First-principles data

formula  symmetry  case  method  result
Au<sub>5</sub>Cu  -  slab model of the (100) surface, with a thickness of about 10 Å  WC  vacuum work function 4.8 eV
Cr<sub>2</sub>Mn<sub>3</sub>Al(110) surface  #123  7.9-Å-thick slab  PET-OMat-S (machine-learned potential)  γ<sub>surf</sub> 2.5 J/m2